| formula | symmetry | system | method | remark | slope of the formation energy with tensile biaxial strain in the (001) plane (charge -1, Fermi level at the valence band top) [meV/%] | slope of the formation energy with tensile strain under uniaxial stress along [100] (charge -1, Fermi level at the valence band top) [meV/%] |
|---|---|---|---|---|---|---|
| hafnium dioxide | No. 29 | Ti_Hf–Si_Hf pair, ground-state configuration in each charge state | r2SCAN | the supercell may bias an open shell's anisotropy; not checked against measurements | 24 | -68 |